Computed values

[optB86b-vdW+U] Mg2MnTeO6 [P1], magnetic ordering: 120° spiral: magnetic moment = 0.00 μB per atom
[HSE06] TiMnCrO6 [P312], [0001], [1-100] shear strain component = +1.2% (remark: not the ground state): magnetic moment = 0.56 μB per atom
[MS-B86bl] La2Ni3MnSn4 [P-4m2] (remark: not the ground state): magnetic moment = 0.40 μB per atom
[TM] HfFeSb [P63mc]: magnetic moment = 0.32 μB per atom